Simulation summary

r2SCAN+rVV10 predicts that an individual Ta atom on an uncovered AlN(10-10) substrate has a d(ad–N), shortest, most stable site of 1.90 Å, a height h at the preferred adsorption site, above the top atom of the clean surface of 1.43 Å, a net atomic charge from Bader analysis at the most stable site of 0.50 e and a Hirshfeld spin moment (absolute value) of the adsorbed atom at its global-minimum adsorption site of 0.73 Bohr magnetons.
r2SCAN+rVV10 gives an individual Ge atom on an uncovered TiN(100) substrate a closest N separation at the diffusion saddle point (lowest-barrier hop) of 2.25 Å, an adatom z coordinate at the saddle point of the easiest hop, with the clean surface's topmost atom at z = 0 of 1.77 Å, a Bader partial charge at the lowest-barrier hop's transition state of 0.07 e and a magnitude of the adatom's Hirshfeld spin moment at the transition state of the lowest-barrier hop of 0.00 Bohr magnetons.
r2SCAN+rVV10 predicts that a single W adatom on monolayer h-BN has a d(ad–N), shortest, most stable site of 2.72 Å, a height h at the preferred adsorption site, above the top atom of the clean surface of 2.74 Å, a net atomic charge from Bader analysis at the most stable site of 0.08 e and a Hirshfeld spin moment (absolute value) of the adsorbed atom at its global-minimum adsorption site of 5.56 Bohr magnetons.
r2SCAN+rVV10 gives a single Ir adatom on bare β-Si3N4(0001) (remark: the surface is metastable, as it has a lower form) a closest N separation at the diffusion saddle point (lowest-barrier hop) of 1.86 Å, an adatom z coordinate at the saddle point of the easiest hop, with the clean surface's topmost atom at z = 0 of 1.37 Å, a Bader partial charge at the lowest-barrier hop's transition state of -0.12 e and a magnitude of the adatom's Hirshfeld spin moment at the transition state of the lowest-barrier hop of 0.82 Bohr magnetons.
rev-vdW-DF2 gives a single Ni adatom on θ-TaN(0001), with a full layer of NH in the places of the next N (remark: an idealized termination) a d(ad–N), shortest, most stable site of 1.89 Å, a height h at the preferred adsorption site, above the top atom of the clean surface of -0.26 Å, a net atomic charge from Bader analysis at the most stable site of 0.46 e and a Hirshfeld spin moment (absolute value) of the adsorbed atom at its global-minimum adsorption site of 0.68 Bohr magnetons.
r2SCAN+rVV10 gives an individual Rh atom on an uncovered GaN(10-10) substrate a closest N separation at the diffusion saddle point (lowest-barrier hop) of 2.02 Å, an adatom z coordinate at the saddle point of the easiest hop, with the clean surface's topmost atom at z = 0 of 1.79 Å, a Bader partial charge at the lowest-barrier hop's transition state of 0.09 e and a magnitude of the adatom's Hirshfeld spin moment at the transition state of the lowest-barrier hop of 0.99 Bohr magnetons.
r2SCAN+rVV10 gives an Ir adatom on N-covered Ir(111) (θ = 0.25 ML) (remark: the added element's arrangement is assumed) a closest N separation at the diffusion saddle point (lowest-barrier hop) of 1.87 Å, an adatom z coordinate at the saddle point of the easiest hop, with the clean surface's topmost atom at z = 0 of 0.94 Å, a Bader partial charge at the lowest-barrier hop's transition state of 0.30 e and a magnitude of the adatom's Hirshfeld spin moment at the transition state of the lowest-barrier hop of 0.00 Bohr magnetons.
rev-vdW-DF2 predicts that Co/β-Mo$_2$N(001) (single adatom, clean surface) has a closest N separation at the diffusion saddle point (lowest-barrier hop) of 2.23 Å, an adatom z coordinate at the saddle point of the easiest hop, with the clean surface's topmost atom at z = 0 of 1.41 Å, a Bader partial charge at the lowest-barrier hop's transition state of -0.09 e and a magnitude of the adatom's Hirshfeld spin moment at the transition state of the lowest-barrier hop of 1.31 Bohr magnetons.
rev-vdW-DF2 gives a single Al adatom on bare tetragonal W2N(001), of the β-Mo2N type (remark: the surface is metastable, as it has a lower form) a closest N separation at the diffusion saddle point (lowest-barrier hop) of 2.49 Å, an adatom z coordinate at the saddle point of the easiest hop, with the clean surface's topmost atom at z = 0 of 1.82 Å, a Bader partial charge at the lowest-barrier hop's transition state of 0.65 e and a magnitude of the adatom's Hirshfeld spin moment at the transition state of the lowest-barrier hop of 0.00 Bohr magnetons.